Simulation summary

According to HSE12, Cu3AsSeS3 (space group R3m, rhombohedral) has an energy of mixing from Cu3AsS4 and Cu3AsSe4 in the P-43m structure of 5.483 meV/atom.